Computed values

When stannite-type CZTSe is calculated with vdW-DF-C09, the lowest optical phonon frequency at Γ (imaginary shown as negative) is 51.31 1/cm.
When In2C (space group P63/mmc) is calculated with HSE, the lowest optical phonon frequency at Γ (imaginary shown as negative) is 39.39 1/cm.
We ran r²SCAN on Ge2BiSbSe5 (space group Cm, #8) (+0.5% uniaxial strain parallel to [100]) and found that its lowest optical phonon frequency at Γ (imaginary shown as negative) is -76.10 1/cm.
When CaAuCu (space group Imm2, #44) is calculated with HSE03, the lowest optical phonon frequency at Γ (imaginary shown as negative) is 58.57 1/cm.
We ran r²SCAN on MgNi2Zn3 (space group P6/mmm) and found that its lowest optical phonon frequency at Γ (imaginary shown as negative) is 51.00 1/cm.
When KNaAg2Se2 (space group P-3m1, #164) is calculated with GGA-PBEsol, the lowest optical phonon frequency at Γ (imaginary shown as negative) is 45.40 1/cm.
When ScZnNiIn (space group F-43m, #216) is calculated with optPBE-vdW, the lowest optical phonon frequency at Γ (imaginary shown as negative) is 103.7 1/cm.
We ran PET-OMat-S (machine-learned potential) on Be2CdPbSe4 (space group I-4, #82) and found that its lowest optical phonon frequency at Γ (imaginary shown as negative) is 48.97 1/cm.
When Mn2Ru4Al3In3 (space group I4/mmm, #139) (at the lattice parameters of Mn2Fe4Al3In3) is calculated with MACE-MPA-0 (machine-learned potential) (remark: doubtful: it relaxed to a cell whose proportions differ from the given one's by over 8%), the lowest optical phonon frequency at Γ (imaginary shown as negative) is 78.57 1/cm.
We ran r²SCAN on scheelite-type strontium molybdate (biaxially strained by +1.5% in the (001) plane, cell otherwise fixed) and found that its lowest optical phonon frequency at Γ (imaginary shown as negative) is 99.17 1/cm, its direction-averaged optical dielectric constant is 3.390, its directionally averaged long-wavelength refractive index is 1.841 and its linear birefringence (e-ray index minus o-ray index) is -0.002. When unstrained SrMoO4 (I41/a) is measured, the refractive index is 1.91 (at 589 nm).
When α-arsenic triselenide ((010)-plane biaxial strain: +2.25%) is calculated with r2SCAN+D3(BJ), the lowest optical phonon frequency at Γ (imaginary shown as negative) is 19.37 1/cm.
When InGa3P3As (space group Amm2, #38) (+1% axial strain along [001] at fixed cross-section) is calculated with GGA-PBEsol, the lowest optical phonon frequency at Γ (imaginary shown as negative) is 57.19 1/cm.
We ran r²SCAN on ZnFeSb (space group P4/nmm, #129) (at the lattice parameters of CuFeSb) and found that its lowest optical phonon frequency at Γ (imaginary shown as negative) is 81.89 1/cm.
We ran GGA-PBEsol on CdZnSeTe (space group Pmm2, #25) and found that its lowest optical phonon frequency at Γ (imaginary shown as negative) is 44.74 1/cm, its mean phonon thermal conductivity κ_ph at a temperature of 300 K is 5.754 W/m-K and its average lattice thermal conductivity of the isotopically pure crystal at room temperature is 5.872 W/m-K.
We ran PET-OMat-S (machine-learned potential) on LiYSn2 (space group I4/mmm, #139) and found that its lowest optical phonon frequency at Γ (imaginary shown as negative) is 83.29 1/cm.
We ran PET-OMAD-S (machine-learned potential) on HfMoSi (space group Fmmm) and found that its lowest optical phonon frequency at Γ (imaginary shown as negative) is 114.7 1/cm.
When LaLu4AgS8 (space group R3m) is calculated with r²SCAN, the lowest optical phonon frequency at Γ (imaginary shown as negative) is 43.76 1/cm.
When Ti5Pt3 (space group P-4m2, #115) is calculated with PET-OMat-S (machine-learned potential), the lowest optical phonon frequency at Γ (imaginary shown as negative) is 88.38 1/cm.
We ran r²SCAN on Rb2YScSe4 (space group P2/m, #10) (+1.2% uniaxial strain parallel to [001]) and found that its lowest optical phonon frequency at Γ (imaginary shown as negative) is 59.56 1/cm, its direction-averaged optical dielectric constant is 5.283 and its directionally averaged long-wavelength refractive index is 2.299.
We ran GGA-PBEsol on Sc3ZrCu2 (space group P4/mmm, #123) ((001)-plane biaxial strain: -2.4%) and found that its lowest optical phonon frequency at Γ (imaginary shown as negative) is 93.51 1/cm.
We ran GGA-PBEsol on InGaBAlAs4 (space group Pm, #6) and found that its lowest optical phonon frequency at Γ (imaginary shown as negative) is 43.49 1/cm.
When Cs2YbCl4 (space group I4/mmm, #139) (under 1.5 GPa pressure) is calculated with HSE, the lowest optical phonon frequency at Γ (imaginary shown as negative) is 39.09 1/cm.
When In3TeIS (space group P3m1) is calculated with GGA-PBEsol, the lowest optical phonon frequency at Γ (imaginary shown as negative) is 41.76 1/cm, the phonon resistivity ρ_ph perpendicular to c at room temperature is 285.9 micro-ohm cm, the c-axis electron-phonon resistivity at room temperature is 346.6 micro-ohm cm, the e-ph coupling constant is 1.417 and the electron mean free path at room temperature is 1.682 nm.
When Ti4C2SbTe (space group P-6m2) is calculated with PET-OMat-S (machine-learned potential), the lowest optical phonon frequency at Γ (imaginary shown as negative) is 85.33 1/cm.
We ran r²SCAN on AlBiSbInO6 (space group R3) (at 2 GPa) and found that its lowest optical phonon frequency at Γ (imaginary shown as negative) is 83.89 1/cm, its direction-averaged optical dielectric constant is 4.949, its directionally averaged long-wavelength refractive index is 2.225 and its linear birefringence (e-ray index minus o-ray index) is -0.081.
When SrCaCl2Br2 (space group P-1, #2) is calculated with r²SCAN, the lowest optical phonon frequency at Γ (imaginary shown as negative) is 60.87 1/cm, the direction-averaged optical dielectric constant is 2.915 and the directionally averaged long-wavelength refractive index is 1.707.
We ran GGA-PBEsol on Mg3ZnO4 (space group Pm, #6) and found that its lowest optical phonon frequency at Γ (imaginary shown as negative) is 116.8 1/cm, its direction-averaged optical dielectric constant is 3.392 and its directionally averaged long-wavelength refractive index is 1.842.
When CdZn4S3Te2 (space group R3m, #160) (biaxially strained by +1.5% in the (11-20) plane, cell otherwise fixed) is calculated with HSE, the lowest optical phonon frequency at Γ (imaginary shown as negative) is 30.91 1/cm.
We ran r²SCAN on AsTe2 (space group C2/m) (+3% shear strain between [001] and [010]) and found that its lowest optical phonon frequency at Γ (imaginary shown as negative) is 37.85 1/cm.
When Pb4GeSe2Te3 (space group R3m) is calculated with GFN1-xTB (tight binding), the lowest optical phonon frequency at Γ (imaginary shown as negative) is -103.5 1/cm.
We ran rev-vdW-DF2 on ZrMnCoGe (space group F-43m, #216) and found that its lowest optical phonon frequency at Γ (imaginary shown as negative) is 194.6 1/cm.
We ran GGA-PBEsol on NaLa2RbTe4 (space group P2/m, #10) and found that its lowest optical phonon frequency at Γ (imaginary shown as negative) is 39.44 1/cm, its direction-averaged optical dielectric constant is 6.707 and its directionally averaged long-wavelength refractive index is 2.590.